| Crystal | Symmetry | Functional | Result | lab value |
|---|---|---|---|---|
| KCu4AsS4 | P21 | PBE | mass density 4.12 g/cm³; E_hull (compound itself excluded from the hull) 18 meV atom⁻¹; E_coh 3.40 eV per atom | - |
| kalsilite (KAlSiO4) | P6_3, no. 173 | PBE | heat of formation -2.77 eV per atom | formation enthalpy = -2114.5 kJ/mol (kalsilite, 298 K) |
| bismuth iron garnet | Ia-3d, no. 230 | r2SCAN+U | V/N 12.6 Å³/atom | - |
| anti-K2NiF4-type Ca4As2O | - | diffusion Monte Carlo on cohesion (with LDA's fixed nodes) | DMC cohesive energy 4.18 eV per atom | - |
| Lu2 S4 Zr1 | Cmmm, no. 65 | r2SCAN | shear modulus μ 51 GPa; elastic modulus 127 GPa | - |
| MgAl3SiN5 | P1 | HSE06 | calculated E_gap 5.62 eV | - |
| B6 Gd1 Mo1 W1 | Pmma, no. 51 | r2SCAN | V/N 10.0 Å³/atom | - |
| perovskite potassium cobalt fluoride | - | r2SCAN | magnetization M 0.00 μB per atom | - |